Simulation summary

Within DD-PBE0, the O₂ interstitial in amorphous InGaZnO₄ (at a site beside a void where it rests at charge 0 as a triplet O2 molecule, with O bonded to Zn at 2.47 Å, and O bonded to In at 2.52 Å, In at 2.59 Å) (remark: a learned potential made the glass; not checked against measurements, and a related check on crystals missed; one site in one model) is found to have an effective correlation energy U of 0.27 eV.